DFT-r2SCAN predicts that Ca2CdAsSb in Cmc21 (on the lattice of Ca2MgAsSb) (remark: without LO-TO splitting) has an ω_max(Γ) of 220 cm-1.
DFT-r2SCAN predicts that Mg3AlB8 in P6/mmm (remark: without LO-TO splitting) has an ω_max(Γ) of 881 cm-1.
SOGGA gives TiS2 in I41/amd a density of states within about 0.2 eV of the Fermi energy of 0.278 states/eV per atom.
M06-2X predicts that tetragonal HfO2 has a calculated E_g of 9.29 eV. When HfO2 (phase not stated) is measured, the band gap is 5.8 eV (approximate).
DFT-HSE06 gives Al3Pd2Sr in P6/mmm (remark: without LO-TO splitting) an ω_max(Γ) of 363 cm-1.
DFT-PBEsol gives Hf2BiNaO6 in Imm2 (remark: without LO-TO splitting) an ω_max(Γ) of 785 cm-1.
DFT-HSE06 gives GaAlP2Te6Se2 in P1 a mass density of 4.610 g cm⁻³, an average nearest-neighbor distance of 2.380 Å, a unit-cell parameter a of 6.587 Å, a lattice constant b of 6.740 Å, a unit-cell parameter c of 8.854 Å and an average distance from Al to its 4 nearest neighbors of 2.582 Å.
DFT-PBEsol gives Al3Ga2As2Sb3 in R3m (pressurized to 1.5 GPa) a cell volume per atom of 25.7 Å³/atom.
HSEsol gives FeO in Cmc21 (on the lattice of CoO) (remark: doubtful) a calculated E_g of 0.95 eV.
DFT-HSE06 gives Sr2SiO4 in P21/m (pressurized to 4 GPa) a calculated E_g of 6.60 eV.
DD-r2SCANH gives Ga2MgSiN4 in I-42m (pressurized to 6 GPa) a calculated E_g of 5.23 eV.
DFT-PBEsol predicts that VIr2Rh in P4/mmm (-1% biaxial strain in the (110) plane) has a calculated E_g of 0.00 eV.
DFT-HSE06 gives HfFe4Si3 in P4/mmm ((001) plane strained biaxially by -3%) an E_strain of 36.75 meV per atom and an average of the two in-plane principal stresses (tension taken as positive) of -18.06 GPa.
DFT (LDA) gives Cu3In in P-6m2 (remark: doubtful) a density of states within about 0.2 eV of the Fermi energy of 0.256 states/eV per atom.
M06-HF predicts that Bi2As3P3S12 in Pm has a calculated E_g of 5.38 eV.
AM05 predicts that Ge3Sn3C2 in Cm has a density of states within about 0.2 eV of the Fermi energy of 0.126 states/eV per atom.